DFT results

At the r²SCAN level, a (201)-oriented surface of Sc3TiN4 (scandium titanium nitride) [Cmmm] shows an adsorption energy of intact H2 (r²SCAN) of -0.11 eV.